Calculations on gaseous SnF(hmds) (name: (bis(trimethylsilyl)amido)fluorotin) with ωB97X-D3(BJ) yield an E_ZPE of 6.322 eV.
With ωB97X-D3(BJ), we obtain for gaseous CoCp(C2Me2)⁺ (quartet, cation of: (2-butyne)(cyclopentadienyl)cobalt) an E_ZPE of 4.675 eV.
Calculations on gaseous Zr(NMe2)3(SMe)⁺ (doublet, cation of: tris(dimethylamido)(methanethiolato)zirconium) with ωB97X-D3(BJ) yield an E_ZPE of 7.763 eV.
With ωB97X-D3(BJ), we obtain for gaseous ScCl3(thf)⁺ (doublet, cation of: trichloro(tetrahydrofuran)scandium) an E_ZPE of 3.361 eV.
Calculations on gaseous Al(OH)(Me-amd)2⁺ (doublet, cation of: bis(N,N'-dimethylacetamidinato)(hydroxo)aluminium) with ωB97X-D3(BJ) yield an E_ZPE of 7.574 eV.
Calculations on gaseous IrCp(CO)(thf) (name: carbonyl(cyclopentadienyl)(tetrahydrofuran)iridium) with ωB97X-D3(BJ) yield an E_ZPE of 5.808 eV.
Calculations on gaseous CrO2(NMe2)2 (name: bis(dimethylamido)dioxochromium) with ωB97X-D3(BJ) yield an E_ZPE of 4.701 eV.
Calculations on gaseous SbH2(OSiMe3) (name: dihydrido(trimethylsiloxo)antimony) with ωB97X-D3(BJ) yield an E_ZPE of 3.538 eV.
Calculations on gaseous Mn(SiH3)(CO)5⁺ (doublet, cation of: pentacarbonyl(silyl)manganese) with ωB97X-D3(BJ) yield an E_ZPE of 1.867 eV.
With ωB97X-D3(BJ), we obtain for gaseous La(NCO)3⁻ (doublet, anion of: tris(isocyanato)lanthanum) an E_ZPE of 1.022 eV.
With ωB97X-D3(BJ), we obtain for gaseous Cr(CO)4(PMe3)⁻ (doublet, anion of: tetracarbonyl(trimethylphosphine)chromium) an E_ZPE of 4.051 eV.
With ωB97X-D3(BJ), we obtain for gaseous Y(NHMe)3⁺ (doublet, cation of: tris(methylamido)yttrium) an E_ZPE of 4.309 eV.
With ωB97X-D3(BJ), we obtain for gaseous Cu(thd)2⁺ (triplet, cation of: bis(2,2,6,6-tetramethyl-3,5-heptanedionato)copper) (remark: a ground state's spin is unsure) an E_ZPE of 15.457 eV.
With ωB97X-D3(BJ), we obtain for gaseous CoCp(NMe3) (name: (cyclopentadienyl)(trimethylamine)cobalt) an E_ZPE of 5.637 eV.
Calculations on gaseous Se(NH2)(OtBu)⁺ (doublet, cation of: amido(tert-butoxo)selenium) with ωB97X-D3(BJ) yield an E_ZPE of 4.139 eV.
Calculations on gaseous AsMe2(OSiMe3)⁺ (doublet, cation of: dimethyl(trimethylsiloxy)arsine) with ωB97X-D3(BJ) yield an E_ZPE of 5.195 eV.